Relaxed structures from a DFT study of these cases:
- N on O's site with added H near the interface of amorphous HfO2 on amorphous In2O3
- N on O's site near the interface of amorphous HfO2 on amorphous In2O3

They can include metastable forms and reference structures, such as a clean host or a free molecule. Learned potentials proposed many of the starting structures, and made any amorphous part.

A periodic cell (HHf40In52NO157, charge +6), relaxed in HSE06:
251
Lattice="11 0 0 0 11 0 0 0 26.2338" pbc="T T T"
O 10.879 9.372 0.052
O 9.536 6.832 0.198
Hf 5.941 5.133 0.317
O 4.268 6.273 0.335
Hf 7.764 7.967 0.256
In 2.327 5.507 0.438
O 5.802 9.337 0.393
In 9.687 0.007 0.638
O 1.026 0.784 0.632
O 7.716 0.845 0.661
O 9.927 3.85 0.673
O 2.53 3.505 1.015
In 4.131 8.146 1.129
O 2.551 9.56 1.188
In 5.854 0.277 1.514
In 0.555 2.714 1.519
O 7.283 6.392 1.533
O 8.506 9.316 1.638
O 3.908 1.253 1.75
In 0.679 8.387 1.725
In 8.12 2.774 1.841
In 9.772 5.501 1.944
O 2.229 6.964 2.035
O 9.794 1.484 2.212
O 5.432 4.475 2.186
In 2.223 0.154 2.531
O 6.529 1.878 2.81
In 4.043 3.091 2.815
O 0.586 4.524 2.761
O 10.542 7.138 2.963
O 5.002 7.62 3.009
O 8.382 4.428 3.246
In 6.388 5.992 3.342
O 0.556 9.948 3.266
O 1.324 1.833 3.392
In 7.681 9.288 3.481
O 5.826 10.264 3.503
In 1.861 6.144 3.859
In 10.374 0.761 4.059
O 3.022 4.423 4.314
O 7.675 7.476 4.429
In 4.377 8.896 4.482
O 3.008 10.536 4.623
In 6.344 1.021 4.684
O 4.496 2.261 4.695
In 1.019 3.481 4.69
O 8.402 10.799 4.737
In 9.76 6.942 4.822
O 2.605 7.7 5.092
O 10.133 2.627 5.172
O 6.224 5.132 5.239
In 8.381 3.791 5.329
O 0.434 5.511 5.34
In 1.237 9.409 5.354
O 0.071 0.127 5.903
In 4.501 4.137 5.856
O 10.408 8.507 5.901
In 3.372 1.087 6.072
O 7.135 2.361 6.063
O 8.804 5.676 6.129
O 5.163 8.174 6.28
In 6.885 6.758 6.438
O 5.345 0.171 6.478
O 1.741 2.41 6.504
In 9.219 10.062 6.578
In 10.829 1.843 7.296
In 10.595 5.256 7.269
In 3.288 7.466 7.282
O 7.777 8.595 7.33
O 1.965 9.186 7.326
O 4.267 2.644 7.392
O 4.264 5.599 7.364
O 9.554 3.497 7.722
In 6.201 1.73 7.814
In 5.891 9.53 7.803
O 9.581 0.404 8.095
O 1.395 4.866 8.188
O 7.333 5.857 8.418
O 10.452 6.973 8.488
In 2.709 3.384 8.582
O 3.305 0.32 8.698
O 6.831 0.055 8.933
In 0.603 8.862 8.87
O 5.195 7.867 8.976
In 8.495 7.521 9.055
N 4.1 10.454 9.084
O 6.439 3.198 9.219
In 5.411 5.572 9.197
O 2.195 7.346 9.151
O 1.179 2.154 9.435
In 8.406 3.876 9.502
O 9.647 9.209 9.757
In 0.814 5.886 9.911
In 8.664 0.148 9.985
H 2.756 7.478 10.011
O 3.98 4.266 10.064
O 10.094 4.746 10.347
O 4.059 10.18 10.282
O 9.198 2.073 10.645
O 1.237 9.906 10.593
In 2.09 0.72 10.716
O 7.635 7.663 10.965
In 5.227 8.201 11.038
In 5.399 2.887 11.125
In 0.102 3.025 11.109
O 5.48 6.122 11.302
O 3.221 7.476 11.349
O 3.657 1.753 11.449
O 7.356 4.25 11.44
O 0.213 7.232 11.422
O 1.544 4.787 11.609
In 9.424 8.406 11.846
O 6.619 1.424 11.996
In 3.547 5.471 11.966
O 8.579 10.387 12.08
In 1.662 8.579 12.151
O 1.026 1.608 12.479
In 8.216 2.725 12.529
In 7.301 6.076 12.464
In 10.866 5.616 12.864
O 5.587 8.967 12.91
O 10.143 3.687 12.965
O 4.536 3.807 12.985
In 6.669 10.687 13.08
O 9.146 6.801 13.234
In 2.908 2.463 13.28
O 10.925 9.036 13.338
O 2.972 9.224 13.569
In 9.899 10.77 13.751
O 3.735 6.174 14.025
O 9.13 1.618 14.059
O 1.552 3.84 14.237
O 7.087 3.371 14.289
O 6.465 6.016 14.381
Hf 10.996 2.643 14.63
O 3.597 1.069 14.651
O 0.605 6.382 14.672
Hf 4.348 8.142 14.663
O 8.737 9.275 14.745
Hf 5.375 4.311 14.828
In 2.133 10.544 14.883
O 6.785 0.369 15.078
O 0.367 0.58 15.06
Hf 10.348 7.982 15.25
Hf 2.315 5.508 15.46
O 6.092 8.431 15.55
Hf 7.858 2.18 15.745
O 9.6 3.577 15.744
O 1.097 8.87 15.712
O 3.542 3.894 15.851
O 3.748 9.767 16.103
O 9.073 6.469 16.2
O 3.26 7.2 16.241
Hf 4.842 0.639 16.264
Hf 7.032 6.849 16.319
O 5.828 2.568 16.371
Hf 7.976 9.99 16.509
O 9.086 0.731 16.596
O 0.849 2.419 16.598
O 5.684 5.337 16.642
O 9.876 9.126 16.986
Hf 9.28 4.746 17.346
O 1.693 5.048 17.34
Hf 2.245 8.56 17.355
Hf 0.013 0.818 17.479
O 6.225 10.761 17.479
O 7.972 3.207 17.575
O 7.455 8.348 17.649
O 3.548 1.162 17.659
Hf 2.498 3.129 17.651
O 1.361 10.387 17.93
Hf 6.167 3.983 18.022
O 0.678 7.449 18.095
O 7.543 5.626 18.23
O 4.313 3.467 18.55
O 10.547 4.462 18.804
O 8.472 10.236 18.872
O 1.409 1.674 18.974
Hf 10.046 8.591 18.955
O 9.981 1.553 19.081
Hf 6.516 9.656 19.132
O 3.116 9.037 19.183
Hf 1.183 5.802 19.329
Hf 2.843 0.136 19.41
O 5.753 7.864 19.462
O 2.058 3.876 19.631
O 3.105 6.242 19.582
O 8.975 7.214 19.874
O 4.912 10.728 19.91
O 6.089 4.398 20.097
Hf 0.155 2.923 20.164
Hf 7.072 6.382 20.189
O 10.505 9.936 20.355
Hf 8.895 0.521 20.482
Hf 4.035 3.65 20.527
Hf 3.959 7.653 20.519
O 0.41 7.445 20.587
O 7.18 1.754 20.67
O 3.605 1.677 20.828
O 7.147 10.202 21.102
O 0.231 4.882 21.221
O 8.364 5.094 21.244
O 1.915 10.701 21.256
O 9.546 2.414 21.419
Hf 5.589 0.731 21.533
O 5.408 6.556 21.46
Hf 7.392 3.471 21.846
Hf 9.838 6.481 21.798
Hf 0.811 9.062 21.794
O 1.035 2.406 22.014
O 3.122 4.647 21.994
O 7.737 7.535 22.011
O 2.709 8.059 22.067
O 5.332 2.825 22.169
O 9.289 0.05 22.442
O 9.979 8.419 22.663
Hf 2.501 1.056 22.796
O 4.26 10.892 22.787
Hf 8.044 9.448 22.919
Hf 1.289 4.372 23.021
O 0.678 6.428 23.224
Hf 10.249 1.689 23.31
O 6.422 4.748 23.262
Hf 6.331 6.792 23.337
O 6.772 0.284 23.57
O 8.247 2.849 23.612
Hf 4.388 4.344 23.617
O 6.147 8.822 23.676
O 0.848 0.484 23.843
O 2.941 2.777 23.826
O 9.254 6.093 23.82
O 4.412 6.429 23.791
O 1.089 8.919 23.918
Hf 2.56 7.27 24.007
O 10.834 3.523 24.124
O 2.478 5.159 24.534
Hf 5 10.243 24.594
Hf 10.466 7.636 24.704
O 8.63 8.815 24.843
O 3.154 0.412 24.906
Hf 7.369 1.617 25.036
In 9.122 4.416 25.008
O 3.437 8.874 25.039
O 9.35 1.055 25.052
O 6.775 6.567 25.336
O 4.845 3.776 25.5
Hf 1.669 10.197 25.457
O 5.466 0.99 25.69
O 1.245 7.123 25.773
In 3.554 2.163 25.93
O 7.423 3.581 26.144

A periodic cell (HHf40In52NO157, charge +5, net moment 1 μB), relaxed in HSE06:
251
Lattice="11 0 0 0 11 0 0 0 26.2338" pbc="T T T"
O 10.905 9.418 0.023
Hf 6.002 5.152 0.326
O 4.332 6.278 0.337
O 9.607 6.955 0.278
Hf 7.803 8.022 0.324
In 2.385 5.507 0.395
O 5.831 9.307 0.418
O 1.046 0.836 0.632
In 9.743 0.046 0.684
O 7.746 0.861 0.712
O 10.094 4 0.667
O 2.572 3.526 1.042
O 2.578 9.568 1.142
In 4.134 8.141 1.161
In 5.922 0.177 1.579
In 0.599 2.781 1.586
O 7.366 6.373 1.555
O 3.949 1.224 1.747
In 0.675 8.341 1.655
O 8.55 9.372 1.697
In 8.066 2.761 1.892
In 9.721 5.537 2.002
O 2.269 6.955 1.964
O 9.811 1.573 2.217
O 5.494 4.493 2.195
In 2.24 0.193 2.471
O 6.426 1.896 2.819
In 4.184 3.037 2.837
O 0.605 4.505 2.954
O 10.718 7.042 3.012
O 4.883 7.57 3.058
O 0.606 9.999 3.097
O 8.422 4.349 3.258
O 1.347 1.837 3.433
In 6.362 6.066 3.356
O 6.013 10.16 3.555
In 8.046 9.311 3.695
In 1.921 6.114 3.774
In 10.355 0.911 4.094
O 3.124 4.432 4.348
O 7.755 7.348 4.364
In 4.464 8.868 4.593
In 6.373 0.982 4.703
O 4.452 2.172 4.72
O 3.039 10.48 4.687
In 1.145 3.497 4.792
O 8.397 0.109 4.854
In 9.978 6.931 4.946
O 9.855 8.939 4.86
O 2.538 7.733 5.071
In 1.155 9.464 5.088
O 10.22 2.725 5.243
In 8.4 3.765 5.344
O 6.282 5.155 5.251
O 0.691 5.724 5.597
O 0.16 0.193 5.847
In 4.67 4.033 5.836
O 6.936 2.536 6.035
O 8.969 5.615 6.147
In 3.388 1.017 6.172
O 5.369 8.041 6.262
In 7.112 6.778 6.371
O 5.405 0.154 6.459
O 1.787 2.449 6.589
In 9.397 10.005 6.587
H 4.555 6.617 6.802
O 0.52 8.606 6.87
In 1.992 6.88 7.012
O 4.137 5.816 7.218
O 7.941 8.585 7.293
In 10.907 1.774 7.368
O 4.3 2.691 7.428
O 9.391 3.24 7.728
In 10.352 5.082 7.688
In 5.941 9.477 7.748
In 6.228 1.693 7.812
O 1.434 5.007 8.124
O 3.064 0.003 8.243
O 10.017 0.107 8.255
O 7.302 5.728 8.371
In 2.695 3.425 8.566
O 10.199 6.906 8.647
N 3.975 10.104 8.681
O 7.028 0.028 8.777
O 1.941 7.589 8.946
In 0.316 8.943 8.924
In 5.402 5.739 9.236
In 8.234 7.523 9.189
O 5.816 7.912 9.177
O 6.442 3.038 9.316
O 1.216 2.152 9.391
In 8.362 3.777 9.588
O 9.464 9.142 9.927
In 8.717 0.115 10.015
O 3.997 4.361 9.968
O 10.276 4.575 9.989
In 0.928 6.06 9.977
O 3.998 10.105 10.001
In 2.322 0.563 10.301
O 1.057 10.03 10.614
O 9.221 2.031 10.7
In 5.339 2.87 11.114
In 0.159 2.993 11.131
In 5.012 8.268 11.065
O 7.724 7.526 11.188
O 3.517 1.818 11.331
O 5.45 6.166 11.359
O 3.123 7.423 11.406
O 7.399 4.281 11.459
O 0.175 7.206 11.536
O 1.551 4.778 11.581
O 6.555 1.435 12.03
In 3.545 5.482 12.002
In 9.405 8.401 11.983
In 1.636 8.648 12.072
O 8.557 10.425 12.146
In 8.184 2.709 12.548
In 7.319 6.06 12.566
O 0.887 1.714 12.733
O 10.101 3.758 12.912
O 5.519 9.01 12.919
O 4.492 3.771 12.969
In 10.938 5.628 12.988
In 6.665 10.686 13.105
In 2.841 2.449 13.236
O 10.952 9.1 13.36
O 9.227 6.836 13.457
O 2.933 9.24 13.549
In 9.925 10.829 13.755
O 9.129 1.663 14.086
O 3.812 6.134 14.099
O 1.529 3.953 14.236
O 7.037 3.36 14.281
O 6.514 5.975 14.448
O 3.573 1.093 14.629
Hf 0.012 2.675 14.6
Hf 4.318 8.177 14.663
Hf 5.337 4.314 14.845
O 0.647 6.431 14.774
O 8.731 9.333 14.752
In 2.097 10.563 14.851
O 6.772 0.396 15.095
O 0.34 0.6 15.162
Hf 10.316 7.992 15.251
Hf 2.337 5.53 15.512
O 6.069 8.42 15.53
O 9.576 3.623 15.732
O 1.071 8.916 15.734
Hf 7.857 2.217 15.756
O 3.522 3.874 15.877
O 3.732 9.803 16.082
Hf 4.829 0.661 16.25
O 9.061 6.501 16.263
O 3.251 7.246 16.259
O 5.82 2.595 16.385
Hf 7.01 6.859 16.351
Hf 7.972 10.024 16.513
O 9.063 0.765 16.628
O 0.843 2.486 16.597
O 5.647 5.348 16.668
O 9.85 9.134 17.001
Hf 9.28 4.765 17.353
O 1.73 5.079 17.391
Hf 2.22 8.602 17.352
Hf 0.017 0.859 17.459
O 6.201 10.782 17.484
O 7.968 3.233 17.59
O 7.421 8.386 17.648
O 3.542 1.174 17.662
Hf 2.499 3.142 17.672
Hf 6.163 4.004 18.039
O 1.335 10.414 17.969
O 0.683 7.476 18.122
O 7.526 5.647 18.251
O 4.317 3.472 18.573
O 10.558 4.486 18.812
O 8.467 10.258 18.888
O 1.412 1.705 18.973
Hf 10.05 8.615 18.965
O 9.985 1.576 19.091
Hf 6.515 9.679 19.133
O 3.122 9.062 19.183
Hf 1.196 5.824 19.35
Hf 2.844 0.156 19.416
O 5.766 7.882 19.476
O 3.12 6.253 19.619
O 2.065 3.894 19.663
O 8.975 7.241 19.889
O 4.914 10.748 19.924
O 6.09 4.422 20.121
Hf 0.159 2.946 20.17
Hf 7.078 6.4 20.216
O 10.501 9.957 20.375
Hf 8.906 0.54 20.491
Hf 4.043 3.674 20.544
Hf 3.974 7.682 20.523
O 0.411 7.467 20.61
O 7.193 1.779 20.687
O 3.617 1.699 20.844
O 7.151 10.222 21.118
O 0.235 4.903 21.234
O 8.379 5.112 21.267
O 1.925 10.727 21.262
O 9.559 2.434 21.439
Hf 5.602 0.75 21.54
O 5.423 6.597 21.488
Hf 9.849 6.507 21.823
Hf 0.819 9.091 21.802
Hf 7.41 3.488 21.875
O 1.055 2.429 22.016
O 3.144 4.677 22.015
O 7.762 7.543 22.045
O 2.722 8.09 22.064
O 5.348 2.847 22.19
O 9.298 0.071 22.457
O 9.99 8.447 22.687
Hf 2.522 1.085 22.803
O 4.28 10.917 22.799
Hf 8.054 9.472 22.94
Hf 1.308 4.392 23.017
O 0.697 6.448 23.225
Hf 10.266 1.7 23.324
O 6.443 4.773 23.284
Hf 6.351 6.818 23.375
O 6.796 0.305 23.593
O 8.26 2.866 23.643
Hf 4.414 4.358 23.634
O 6.156 8.847 23.677
O 0.869 0.505 23.842
O 2.967 2.798 23.84
O 4.433 6.445 23.816
O 9.289 6.116 23.868
O 1.108 8.945 23.912
Hf 2.577 7.297 23.994
O 10.864 3.53 24.119
O 2.501 5.176 24.532
Hf 5.019 10.264 24.604
Hf 10.481 7.679 24.723
O 3.18 0.444 24.912
O 8.624 8.842 24.868
In 9.189 4.423 25.036
O 3.461 8.899 25.006
O 9.372 1.072 25.079
Hf 7.395 1.622 25.073
O 6.83 6.603 25.368
O 4.904 3.772 25.513
Hf 1.702 10.215 25.455
O 5.507 0.969 25.734
O 1.276 7.157 25.759
In 3.598 2.17 25.962
O 7.505 3.592 26.188

A periodic cell (HHf40In52NO157, charge +5, net moment 1 μB), relaxed in HSE06:
251
Lattice="11 0 0 0 11 0 0 0 26.2338" pbc="T T T"
O 10.905 9.414 0.046
Hf 5.997 5.172 0.321
O 4.311 6.271 0.321
Hf 7.81 8.014 0.346
In 2.362 5.495 0.376
O 9.633 6.977 0.359
O 5.821 9.324 0.414
O 1.026 0.832 0.641
In 9.738 0.057 0.686
O 7.743 0.879 0.712
O 10.074 4.016 0.706
O 2.541 3.518 0.996
In 4.102 8.15 1.099
O 2.552 9.579 1.157
In 5.92 0.192 1.568
In 0.598 2.788 1.582
O 7.28 6.43 1.559
In 0.621 8.353 1.711
O 8.546 9.395 1.696
O 3.947 1.236 1.758
In 8.082 2.786 1.874
O 2.22 6.963 1.919
In 9.826 5.543 2.115
O 9.813 1.579 2.225
O 5.5 4.51 2.191
In 2.225 0.215 2.461
O 6.421 1.924 2.803
In 4.262 3.02 2.866
O 0.652 4.525 2.933
O 4.784 7.565 3.023
O 0.606 10.015 3.15
O 8.447 4.359 3.241
O 10.748 7.084 3.158
O 1.345 1.852 3.443
In 6.303 6.095 3.363
O 5.993 10.188 3.554
In 8.029 9.299 3.685
In 2.045 6.136 3.752
In 10.379 0.929 4.102
O 3.192 4.429 4.305
O 7.531 7.434 4.397
In 4.453 8.926 4.505
In 6.388 1.021 4.698
O 3.05 10.53 4.701
O 8.387 0.162 4.821
O 4.507 2.204 4.768
In 1.173 3.53 4.794
O 9.732 8.971 4.893
O 2.624 7.768 5.063
In 1.208 9.495 5.121
In 10.296 7.059 5.221
O 10.25 2.74 5.265
In 8.429 3.808 5.305
O 6.341 5.119 5.257
O 0.899 5.649 5.579
O 0.155 0.171 5.872
In 4.653 4.112 5.893
O 7.037 2.517 6.042
O 9.09 5.647 6.117
In 3.432 1.043 6.192
O 5.304 8.034 6.269
In 7.199 6.745 6.356
O 5.448 0.133 6.461
In 9.255 10.113 6.548
O 1.813 2.458 6.593
H 4.72 7.317 6.616
O 0.488 8.352 6.709
In 2.167 6.752 7.021
O 4.123 5.742 7.254
O 7.875 8.615 7.287
In 10.938 1.766 7.384
O 4.33 2.658 7.446
In 6.273 1.733 7.797
O 9.4 3.197 7.782
In 10.316 5.053 7.789
In 5.956 9.534 7.809
O 10.066 0.033 8.245
O 1.395 4.988 8.182
O 3.043 10.975 8.221
O 7.286 5.745 8.33
In 2.708 3.425 8.55
O 10.14 6.921 8.649
N 3.958 10.089 8.67
O 7.089 0.076 8.764
In 0.239 8.897 8.822
O 1.908 7.619 8.885
In 5.332 5.712 9.135
In 8.166 7.526 9.205
O 5.805 7.925 9.157
O 6.434 3.068 9.319
O 1.205 2.146 9.378
In 8.358 3.744 9.635
O 9.428 9.121 9.922
In 8.757 0.103 10.033
O 3.976 4.317 9.991
O 10.249 4.598 10.027
In 0.968 6.088 9.992
O 3.972 10.085 9.989
In 2.287 0.54 10.286
O 1.02 9.995 10.547
O 9.236 2.016 10.717
In 5.319 2.848 11.108
In 0.168 2.998 11.135
In 4.996 8.23 11.054
O 7.676 7.552 11.21
O 3.505 1.771 11.329
O 5.436 6.139 11.293
O 3.087 7.387 11.351
O 7.401 4.264 11.486
O 0.158 7.196 11.532
O 1.54 4.771 11.585
O 6.55 1.422 12.022
In 3.548 5.457 11.991
In 9.392 8.389 11.981
In 1.621 8.65 12.031
O 8.554 10.416 12.152
In 8.178 2.69 12.568
In 7.294 6.053 12.556
O 0.883 1.693 12.724
O 10.1 3.74 12.92
O 5.495 8.995 12.903
O 4.488 3.747 12.968
In 10.919 5.617 12.981
In 6.65 10.668 13.097
In 2.837 2.42 13.23
O 10.948 9.088 13.349
O 9.21 6.821 13.446
O 2.914 9.213 13.523
In 9.919 10.809 13.763
O 9.127 1.643 14.095
O 3.79 6.127 14.077
O 1.532 3.926 14.233
O 7.035 3.334 14.294
O 6.491 5.952 14.435
O 3.572 1.068 14.623
Hf 0.012 2.658 14.601
Hf 4.303 8.159 14.652
Hf 5.334 4.284 14.846
O 0.631 6.404 14.775
O 8.728 9.311 14.751
In 2.091 10.538 14.833
O 6.768 0.372 15.09
O 0.342 0.584 15.161
Hf 10.31 7.971 15.251
Hf 2.329 5.51 15.503
O 6.06 8.396 15.507
O 9.573 3.599 15.738
O 1.063 8.899 15.731
Hf 7.855 2.192 15.767
O 3.521 3.859 15.875
O 3.722 9.782 16.069
Hf 4.824 0.642 16.248
O 9.047 6.478 16.251
Hf 7 6.842 16.342
O 3.244 7.225 16.251
O 5.816 2.571 16.39
Hf 7.968 10.001 16.513
O 9.064 0.739 16.631
O 0.844 2.47 16.597
O 5.648 5.325 16.663
O 9.837 9.095 17.003
Hf 2.218 8.586 17.347
Hf 9.273 4.75 17.352
O 1.729 5.062 17.385
Hf 0.018 0.846 17.462
O 6.199 10.768 17.482
O 7.965 3.213 17.596
O 7.395 8.37 17.636
O 3.536 1.151 17.659
Hf 2.498 3.128 17.671
Hf 6.162 3.988 18.043
O 1.318 10.389 17.98
O 0.685 7.458 18.118
O 7.523 5.633 18.252
O 4.317 3.452 18.573
O 10.556 4.471 18.806
O 8.468 10.236 18.888
O 1.412 1.69 18.973
Hf 10.061 8.604 18.973
O 9.983 1.561 19.091
Hf 6.513 9.668 19.135
O 3.127 9.052 19.173
Hf 1.194 5.81 19.346
Hf 2.843 0.142 19.419
O 5.767 7.872 19.478
O 3.116 6.248 19.612
O 2.064 3.882 19.66
O 8.972 7.237 19.888
O 4.913 10.734 19.931
O 6.089 4.411 20.122
Hf 0.156 2.934 20.168
Hf 7.079 6.39 20.217
O 10.497 9.951 20.386
Hf 8.904 0.526 20.495
Hf 4.044 3.655 20.545
Hf 3.973 7.673 20.521
O 0.405 7.465 20.603
O 7.191 1.768 20.688
O 3.615 1.684 20.845
O 7.153 10.212 21.121
O 0.232 4.894 21.224
O 8.382 5.107 21.272
O 1.922 10.717 21.264
O 9.557 2.425 21.436
Hf 5.604 0.738 21.546
O 5.424 6.591 21.485
Hf 9.851 6.503 21.832
Hf 0.817 9.082 21.807
Hf 7.411 3.481 21.874
O 1.05 2.421 22.016
O 3.145 4.668 22.005
O 7.77 7.532 22.054
O 2.723 8.09 22.061
O 5.349 2.835 22.189
O 9.294 0.068 22.464
O 9.992 8.441 22.696
Hf 2.518 1.075 22.808
O 4.275 10.91 22.806
Hf 1.306 4.387 23.007
Hf 8.058 9.465 22.952
O 0.702 6.448 23.198
Hf 10.263 1.701 23.326
O 6.442 4.771 23.275
Hf 6.348 6.816 23.375
O 6.791 0.302 23.597
O 8.263 2.865 23.641
Hf 4.414 4.353 23.63
O 6.155 8.846 23.679
O 2.973 2.787 23.83
O 4.433 6.443 23.813
O 0.865 0.505 23.851
O 9.31 6.114 23.897
O 1.108 8.945 23.919
Hf 2.573 7.288 23.987
O 10.865 3.531 24.125
O 2.501 5.168 24.511
Hf 5.021 10.264 24.611
Hf 10.485 7.677 24.74
O 3.176 0.435 24.927
O 8.631 8.834 24.876
O 3.461 8.886 25.031
O 9.368 1.077 25.081
Hf 7.391 1.631 25.07
In 9.198 4.423 25.063
O 6.851 6.6 25.358
O 4.904 3.776 25.507
Hf 1.694 10.21 25.467
O 5.503 0.98 25.732
O 1.272 7.136 25.724
In 3.596 2.177 25.955
O 7.499 3.602 26.178

A periodic cell (HHf40In52NO157, charge +4), relaxed in HSE06:
251
Lattice="11 0 0 0 11 0 0 0 26.2338" pbc="T T T"
O 7.643 3.646 0.065
O 10.855 9.413 0.074
O 4.185 6.248 0.332
Hf 7.746 8.035 0.342
Hf 5.928 5.195 0.378
In 2.146 5.5 0.422
O 9.548 6.982 0.374
O 5.747 9.349 0.4
O 10.65 4.383 0.526
O 1.048 0.821 0.618
In 9.673 0.073 0.664
O 7.633 0.875 0.748
O 2.579 3.559 1.071
In 4.008 8.142 1.097
O 2.459 9.566 1.21
In 5.69 0.277 1.487
In 0.627 2.793 1.583
O 7.128 6.557 1.581
O 8.535 9.41 1.645
O 3.763 1.249 1.691
In 0.529 8.452 1.821
O 9.883 1.695 2.041
O 2.033 6.965 1.974
In 7.965 2.6 2.089
In 9.863 5.537 2.094
O 5.394 4.655 2.236
In 2.175 0.184 2.576
O 6.031 2.11 2.613
In 4.06 3.16 2.782
O 0.601 4.564 3.031
O 8.437 4.384 3.139
O 4.638 7.676 3.056
O 10.594 7.16 3.243
O 0.513 10.023 3.318
In 6.157 6.263 3.365
O 1.264 1.861 3.471
In 7.681 9.662 3.499
O 5.705 10.333 3.468
O 8.118 0.84 3.815
In 1.823 6.2 3.848
In 10.225 0.87 4.042
O 3.165 4.527 4.343
O 7.408 7.694 4.378
In 6.184 1.202 4.531
In 4.338 8.959 4.612
O 2.979 10.575 4.584
O 4.301 2.215 4.707
In 1.179 3.533 4.817
O 9.194 9.663 4.846
In 9.557 7.64 4.949
O 10.14 2.823 5.173
In 8.432 4.075 5.246
O 6.246 5.325 5.221
O 2.463 7.8 5.155
In 1.23 9.606 5.427
O 6.865 2.825 5.837
O 1.017 5.568 5.78
O 10.936 0.28 5.939
In 4.8 3.959 5.866
O 8.994 5.965 6.005
In 3.338 1.09 6.211
O 5.635 0.221 6.383
In 6.769 6.974 6.407
O 4.979 8.164 6.426
O 10.817 8.539 6.615
O 1.694 2.581 6.67
In 2.705 6.547 6.902
In 9.231 10.101 6.892
In 10.648 2 7.142
O 7.629 8.745 7.268
In 10.596 5.557 7.36
N 2.447 10.469 7.368
O 4.38 2.463 7.492
O 4.237 5.241 7.483
In 6.704 1.713 7.582
O 9.597 3.752 7.686
O 8.803 0.967 7.768
In 5.593 9.692 7.837
O 1.301 10.748 8.126
O 1.591 5.177 8.324
O 7.174 6.036 8.312
O 3.443 10.172 8.383
In 2.776 3.448 8.487
O 2.189 7.816 8.486
H 2.839 8.541 8.606
In 0.336 8.859 8.808
O 10.299 6.978 8.884
O 6.727 3.176 9.118
In 8.086 7.768 9.15
O 6.404 0.4 9.223
O 9.36 9.593 9.212
In 5.633 5.057 9.27
O 5.992 8.53 9.457
O 1.474 2.182 9.604
In 8.697 3.812 9.6
In 2.286 0.304 9.992
In 8.382 0.236 10.107
O 4.179 3.784 10.136
In 0.947 5.93 10.105
O 10.454 4.526 10.307
In 5.45 1.979 10.488
O 1.159 9.718 10.642
O 9.341 1.98 10.679
In 0.338 2.887 11.233
O 7.931 7.471 11.186
In 5.143 7.998 11.174
O 3.781 0.98 11.25
O 5.583 5.955 11.258
O 3.198 7.218 11.263
O 7.692 4.298 11.406
O 0.29 7.109 11.632
O 1.713 4.697 11.703
O 6.808 1.187 11.892
In 3.718 5.216 11.999
In 9.56 8.244 12.108
O 8.709 10.226 12.084
In 1.789 8.469 12.155
In 8.248 2.682 12.532
In 7.48 5.953 12.583
O 1.108 1.645 12.823
In 3.138 2.004 12.986
O 10.195 3.601 12.977
O 5.634 8.828 12.985
O 4.459 3.545 13.091
In 0.086 5.452 13.112
In 6.837 10.474 13.147
O 0.075 9.022 13.431
O 9.342 6.69 13.52
O 3.05 9.069 13.616
In 10.011 10.733 13.786
O 9.177 1.542 14.055
O 3.915 6.024 14.118
O 7.08 3.236 14.248
O 1.413 4.027 14.387
O 6.592 5.869 14.441
O 3.686 0.891 14.616
Hf 0.116 2.575 14.638
O 8.789 9.24 14.739
Hf 5.364 4.191 14.841
O 0.778 6.487 14.797
Hf 4.421 8.043 14.756
In 2.173 10.426 14.896
O 6.828 0.276 15.082
O 0.424 0.49 15.194
Hf 10.407 7.914 15.318
Hf 2.4 5.444 15.549
O 6.191 8.338 15.578
Hf 7.914 2.111 15.74
O 9.608 3.489 15.746
O 1.142 8.861 15.824
O 3.56 3.785 15.934
O 3.808 9.691 16.149
Hf 4.876 0.569 16.285
O 9.142 6.395 16.293
O 3.335 7.158 16.322
O 5.864 2.498 16.365
Hf 7.099 6.745 16.383
Hf 8.008 9.912 16.53
O 9.108 0.658 16.622
O 0.883 2.386 16.645
O 5.707 5.254 16.668
O 9.89 9.059 17.027
Hf 9.324 4.64 17.362
O 1.753 5.007 17.416
Hf 2.289 8.509 17.426
Hf 0.057 0.76 17.496
O 6.263 10.7 17.49
O 7.99 3.125 17.592
O 3.56 1.089 17.659
Hf 2.535 3.076 17.698
O 7.481 8.28 17.693
O 1.367 10.322 18.039
Hf 6.199 3.915 18.052
O 0.711 7.404 18.142
O 7.58 5.55 18.264
O 4.362 3.366 18.603
O 10.588 4.4 18.824
O 8.493 10.192 18.904
O 1.448 1.634 19.009
Hf 10.081 8.553 19.007
O 10.015 1.509 19.102
O 3.175 9.015 19.238
Hf 6.542 9.621 19.166
Hf 1.206 5.76 19.378
Hf 2.876 0.105 19.456
O 5.781 7.834 19.505
O 3.123 6.227 19.621
O 2.1 3.839 19.683
O 8.992 7.188 19.92
O 4.955 10.73 19.924
O 6.113 4.376 20.124
Hf 0.191 2.879 20.192
Hf 7.1 6.345 20.23
O 10.505 9.914 20.407
Hf 8.914 0.497 20.508
Hf 4.074 3.615 20.574
O 0.416 7.436 20.619
Hf 3.989 7.62 20.574
O 7.204 1.743 20.704
O 3.629 1.648 20.872
O 7.164 10.186 21.129
O 0.251 4.863 21.227
O 8.393 5.077 21.304
O 1.925 10.685 21.291
O 9.571 2.391 21.441
O 5.44 6.529 21.494
Hf 5.615 0.715 21.573
Hf 0.824 9.049 21.837
Hf 7.415 3.454 21.902
Hf 9.86 6.475 21.866
O 1.07 2.396 22.032
O 3.159 4.629 22.026
O 7.765 7.508 22.064
O 2.727 8.057 22.095
O 5.356 2.804 22.208
O 9.287 0.043 22.474
O 9.987 8.42 22.708
Hf 2.504 1.035 22.837
O 4.267 10.865 22.793
Hf 1.311 4.368 23.023
Hf 8.047 9.451 22.964
O 0.698 6.424 23.201
Hf 10.233 1.685 23.347
O 6.424 4.747 23.281
Hf 6.351 6.788 23.391
O 6.782 0.3 23.616
O 8.246 2.858 23.66
Hf 4.409 4.343 23.673
O 6.133 8.827 23.663
O 4.424 6.423 23.819
O 0.83 0.504 23.873
O 2.962 2.769 23.867
O 9.3 6.115 23.921
O 1.095 8.946 23.936
Hf 2.562 7.27 24.036
O 10.838 3.516 24.089
O 2.483 5.146 24.546
Hf 5.001 10.241 24.61
Hf 10.454 7.69 24.765
O 3.15 0.397 24.895
O 8.605 8.842 24.869
O 9.305 1.077 25.094
Hf 7.345 1.684 25.113
In 9.27 4.452 25.147
O 3.442 8.864 25.081
O 6.801 6.59 25.371
O 4.96 3.729 25.532
Hf 1.661 10.213 25.522
O 5.437 1.004 25.677
O 1.235 7.159 25.71
In 3.523 2.172 25.945
